a-Tm0.7La0.3O1.29N0.14 on top of GaN / r2SCAN with hybrid band edges (remark: a learned potential made the glass; 4f levels left out) / Ev(GaN) - Ev(Tm0.7La0.3O1.29N0.14): -0.629 eV
Pd (111)/baddeleyite-type HfO2 (001) stack / r2SCAN+rVV10 with HSE06 band edges / Schottky barrier height for electrons: 2.21 eV
I4/mcm Hf2Si(001) on Fm-3m KCl(100) / r2SCAN+rVV10 (remark: this method failed a lab check: work of separation) / ideal work of separation: 0.47 J/m²
Pt in place of Ni at the interface of NiSi2(111) on Si(111), type A, 1.95×10¹⁴ per cm² / r2SCAN meta-GGA (remark: an idealized interface; this method failed its lab check) / electron Schottky barrier height: 0.51 eV / SBH for holes: 0.27 eV
I4/mmm TaNi2(001) on C2/m Nb6C5(021) / r2SCAN+rVV10 / ideal work of separation: 4.04 J/m² / shortest distance across the interface: 1.89 Å / contact potential Vc: 1.78 eV
Sn (100)/corundum-type Ga2O3 (01−12) stack / r2SCAN+rVV10 with HSE06 band edges / Schottky barrier height for electrons: 0.94 eV
P-4m2 Si3Ge(112) [diamond structure (110)] on Pbam Bi2Al4O9(010) / r2SCAN+rVV10 with HSE06 band edges / Ev(Si3Ge) - Ev(Bi2Al4O9): 2.99 eV / Ec(Si3Ge) - Ec(Bi2Al4O9): -0.04 eV
S-for-P substitution at the TiN/InP interface, TiN(001) ∥ InP(001), 1.43 x 10^14 cm^-2 / HSE06 hybrid DFT (remark: the Fermi level reaches a band edge; an idealized interface; the same calculation in r2SCAN failed its lab check on Si and Ge) / electron Schottky barrier height: 0.23 eV / SBH for holes: 1.12 eV